{"compound": "tetragonal V4Sb2H", "space_group": "I4/mmm", "method": "r²SCAN", "largest atomic moment [μB]": 1.42, "magnetisation [T]": 0.00, "size of the spin polarisation at Fermi level [%]": 0.0}